When the reaction O-H* + MoO2Cl2 → O-MoO2Cl* + HCl at a full inhibitor layer of pinacolborane (bound by HBpin + H* → BC6H12O2* + H2; 2.7 per nm²), less one molecule per cell, on OH-terminated amorphous Al₂O₃ (7.2 OH nm⁻²) (1.11 nm² cell, gas at 10 Pa) is calculated with transition-state theory on optB88-vdW//r²SCAN+rVV10 (remark: not checked against measurements; one patch of a glass that a learned potential made; the slab has a lower form; with estimated vibrations), the Arrhenius Ea of the reaction from the adsorbed state at 400 °C is 0.84 eV, the log10 of the forward rate constant from the adsorbed state (s⁻¹) at 400 °C is 6.9 and the log10 of the reactive sticking probability at 400 °C is -1.1.
We ran r²SCAN+rVV10 on an inhibitor layer of (dimethylamino)dimethyl(3,3,3-trifluoropropyl)silane (bound by SiMe2(C2H4CF3)(NMe2) → SiC7H15NF3* + ½ H2) on pristine TiN(100) (1.78 nm² cell, 0.6 molecules per nm²) (remark: this layer may not form) and found that its ⟨d(C–Ti)⟩ for bonds to the surface is 2.22 Å, its ⟨d(N–Ti)⟩ for bonds to the surface is 2.43 Å, its mean Bader charge summed over the atoms of a molecule's largest adsorbed fragment is -0.68 e and its change in surface dipole moment per simulation cell from the uninhibited surface (positive when its positive end faces outward) is 0.06 e Å.
When the reaction MoO2Cl2 → MoO2Cl* + Cl* at a full inhibitor layer of acetylacetone (enol) (bound by Hacac + OH* → C5H7O2* + H2O; 3.3 per nm²), less one molecule per cell, on amorphous HfO2 with 6.7 OH per nm² (1.19 nm² cell, gas at 10 Pa) is calculated with transition-state theory on ωB97M-V//r²SCAN+rVV10 (remark: not checked against measurements; from a constrained structure, not a true saddle; one patch of a glass that a learned potential made; the inhibitors move aside, over an unknown barrier; the product can fall back, so it assumes a further step that takes 1 s; the top may be a constrained point on the way into the layer; the top of the way in, as none of the reaction's own was located; with estimated vibrations), the log10(net TOF / s⁻¹) at 250 °C, without competing reactions is -0.7.
When the reaction Ru(dmbd)(CO)2* + H2 → Ru(dmbd)(CO)(H2)* + CO on Si(100)-(2×1), with one H on each dimer atom, carrying the product of Ru(dmbd)(CO)3 → Ru(dmbd)(CO)2* + CO (1.18 nm² cell, gas at 10 Pa) is calculated with transition-state theory on r²SCAN+rVV10 (remark: not checked against measurements; other bonds change too), the log10(A / s⁻¹) for the reaction from the adsorbed state at 250 °C is 12.1 and the log10 of the forward rate constant from the adsorbed state (s⁻¹) at 250 °C is -6.3.
When dicarbonyl(cyclopentadienyl)(ethyl)ruthenium adsorbed on a full inhibitor layer of butanethiol (bound by BuSH → C4H9S* + ½ H2; 6.1 per nm²) on bare copper(111) (1.48 nm² cell, gas at 10 Pa) is calculated with transition-state theory on optB88-vdW//r²SCAN+rVV10 (remark: not checked against measurements; with estimated vibrations), the log10 θeq of the intact molecule at 250 °C, neglecting reactions is -9.6.
We ran transition-state theory on optB88-vdW//r²SCAN+rVV10 on the reaction Ru(EtCp)2 → C14H17Ru* + H* (by C-H scission; Ru(EtCp)2 = bis(ethylcyclopentadienyl)ruthenium) on bare ruthenium(10-10) (0.92 nm² cell, gas at 10 Pa) (remark: r2SCAN+rVV10 missed its lab check on sticking probabilities; assumes that the H is carried off; crowded by its periodic images; its electronic state is in doubt; r2SCAN+rVV10's magnetism here may be an artefact; the adsorbed molecule has a nearly broken bond) and found that its log10(net TOF / s⁻¹) at 150 °C, without competing reactions is 4.2, its log10(net TOF / s⁻¹) at 250 °C, without competing reactions is 4.1, its log10(net TOF / s⁻¹) at 350 °C, without competing reactions is 4.1 and its log10(net TOF / s⁻¹) at 450 °C, without competing reactions is 4.1.
When the reaction [C6H12BO2]* + MoCl5 → Cl* + [C6H12BO2]MoCl4* at a full inhibitor layer of pinacolborane (bound by HBpin → BC6H12O2* + ½ H2; 2.6 per nm²) on bare molybdenum(110) (1.54 nm² cell) is calculated with rev-vdW-DF2//r²SCAN+rVV10 (remark: not checked against measurements; the top is only an upper limit; the top may be a constrained point on the way into the layer), the ETS relative to the separated reactants is -0.46 eV.
We ran transition-state theory on rev-vdW-DF2//r²SCAN+rVV10 on bis(acetylacetonato)dioxomolybdenum adsorbed on a full inhibitor layer of acetic acid (bound by AcOH → C2H3O2* + ½ H2; 7.4 per nm²) on bare tungsten(110) (1.48 nm² cell) (remark: not checked against measurements; with estimated vibrations) and found that its Arrhenius activation energy of molecular desorption at 250 °C is 0.59 eV, its log10(k_des/s⁻¹) for molecular desorption at 150 °C is 11.5 and its log10(k_des/s⁻¹) for molecular desorption at 250 °C is 12.9.
We ran ωB97M-V//r²SCAN+rVV10 on the reaction OH* + PhPO3H2 → C6H6O3P* + H2O (PhPO3H2 = phenylphosphonic acid) on methylated a-SiO₂ slab modeling SiOCH, bearing 2.8 Si-CH₃ groups and 1.4 OH groups per nm² (1.45 nm² cell) (remark: not checked against measurements; one patch of a glass that a learned potential made; the slab may have a lower form) and found that its reaction energy from the separated reactants to the adsorbed products is -0.86 eV, its ΔE, separated reactants → separated products is -0.39 eV, its net reaction energy with reactants and products at infinite separation and the surface annealed is -0.60 eV and its by-product desorption energy is 0.47 eV.
We ran transition-state theory on rev-vdW-DF2//r²SCAN+rVV10 on the reaction Ru(EtCp)2 → C14H17Ru* + H* (by C-H scission, and then H2O leaves to the gas; Ru(EtCp)2 = bis(ethylcyclopentadienyl)ruthenium) at a full inhibitor layer of (dimethylamino)trimethylsilane (bound by SiMe3(NMe2) + H* → SiC3H9* + C2H7N; 2.7 per nm²) on a-MoO₃ surface (4.1 OH nm⁻²) representing the native oxide of molybdenum (1.46 nm² cell, gas at 10 Pa) (remark: not checked against measurements; from a constrained structure, not a true saddle; its electronic state is in doubt; one patch of a glass that a learned potential made; with estimated vibrations) and found that its log10(net TOF / s⁻¹) at 150 °C, without competing reactions is -15.1, its log10(net TOF / s⁻¹) at 250 °C, without competing reactions is -12.4 and its log10(net TOF / s⁻¹) at 350 °C, without competing reactions is -10.5.
We ran ωB97M-V//r²SCAN+rVV10 on the reaction Ru(tmm)(CO)3 → Ru(tmm)(CO)2* + CO (Ru(tmm)(CO)3 = tricarbonyl(trimethylenemethane)ruthenium) on β-Si3N4(0001) with 6.0 Cl and 6.0 NH per nm² (1.50 nm² cell) (remark: r2SCAN+rVV10 missed its lab check on barriers) and found that its transition-state energy relative to the adsorbed state is 1.66 eV and its ETS relative to the separated reactants is 1.25 eV.
When the reaction [C4H9O3P]H* + HfCl4 → [C4H9O3P]HfCl3* + HCl at a full inhibitor layer of butylphosphonic acid (bound by BuPO3H2 + OH* → PC4H10O3* + H2O; 1.4 per nm²), less one molecule per cell, on amorphous WO₃ with an OH density of 4.1 nm⁻², as a model of native W oxide (1.46 nm² cell) is calculated with rev-vdW-DF2//r²SCAN+rVV10 (remark: not checked against measurements; one patch of a glass that a learned potential made), the ETS relative to the separated reactants is -0.63 eV, the transition-state energy relative to the adsorbed state is 0.29 eV, the reaction energy from the separated reactants to the adsorbed products is -0.79 eV and the ΔE, separated reactants → separated products is -0.48 eV.
We ran optB88-vdW//r²SCAN+rVV10 on the reaction Hf(MeCp)2Me2 → Hf(MeCp)2Me* + Me* (Hf(MeCp)2Me2 = dimethylbis(methylcyclopentadienyl)hafnium) on amorphous-like RuO₂ layer on Ru(0001) with 3.8 surface OH per nm² (modelling Ru's native oxide) (1.57 nm² cell) (remark: not checked against measurements; its electronic state is in doubt; one patch of a glass that a learned potential made) and found that its reaction energy from the separated reactants to the adsorbed products is -2.63 eV.
We ran r²SCAN+rVV10 on the reaction Ru(acac)3 → Ru(acac)2* + acac* (Ru(acac)3 = tris(acetylacetonato)ruthenium) on bare Co(0001) (1.47 nm² cell) (remark: this method missed its lab check on barriers; from a constrained structure, not a true saddle) and found that its ETS relative to the separated reactants is -2.54 eV.
When the reaction MoF6 → MoF5* + F* on bare iridium(111) (1.02 nm² cell, gas at 10 Pa) is calculated with transition-state theory on optB88-vdW//r²SCAN+rVV10 (remark: r2SCAN+rVV10 missed its lab check on sticking probabilities; a higher saddle may lie on the way; the adsorbed molecule has a nearly broken bond; the saddle may be that of another motion), the Arrhenius Ea of the reaction from the adsorbed state at 250 °C is 0.22 eV, the log10 of the forward rate constant from the adsorbed state (s⁻¹) at 250 °C is 10.7 and the log10 of the forward turnover frequency in s⁻¹ at 250 °C, neglecting the reverse reaction is 1.4.
We ran ωB97M-V//r²SCAN+rVV10 on the reaction O-H* + TiCl4 → O-TiCl3* + HCl at a full inhibitor layer of acetylacetone (enol) (bound by Hacac + OH* → C5H7O2* + H2O; 2.0 per nm²) on OH-terminated amorphous TiO₂ (4.1 OH nm⁻²) (1.46 nm² cell) (remark: not checked against measurements; one patch of a glass that a learned potential made) and found that its ΔE, separated reactants → separated products is -0.34 eV.
We ran HSE06-D3(BJ)//r²SCAN+rVV10 on the reaction HfCp(NMe2)3 → Hf(C5H5)(NMe2)2* + NMe2* (HfCp(NMe2)3 = (cyclopentadienyl)tris(dimethylamido)hafnium) on hydroxylated hexagonal La2O3(0001), with 10.0 OH per nm² (1.20 nm² cell) (remark: not checked against measurements; the slab has a lower form; the surface has many forms, and lower ones may exist) and found that its reaction energy from the separated reactants to the adsorbed products is -2.38 eV.
We ran optB88-vdW//r²SCAN+rVV10 on the reaction Co(C5H5)* + H2 → CoH* + CpH on Cu2O(100) with 5.6 bridging OH per nm² (a model of copper's native oxide), carrying the product of O-H* + CoCp2 → O-Co(C5H5)* + CpH (1.43 nm² cell) (remark: not checked against measurements; its electronic state is in doubt; the precursor's own reaction is doubtful) and found that its ΔE, separated reactants → separated products is 1.69 eV and its by-product desorption energy is 1.89 eV.